Calculated properties

Crystal  Space group  Case  Functional  Volume per atom [Å³/atom]
Ga3P2As  I-4m2, #119  -2% biaxial strain in the (001) plane  r²SCAN  20.5
InTlK2Cl8  I-4, #82  at 1 GPa  AM05  29.7